| Compound | Space group | Theory | Result |
|---|---|---|---|
| Ta2AsTe | P-6m2, hexagonal | r²SCAN | bulk elastic modulus 156 GPa |
| InZr6Mg | Fm-3m, cubic | r²SCAN | ΔHf -0.1 eV/atom |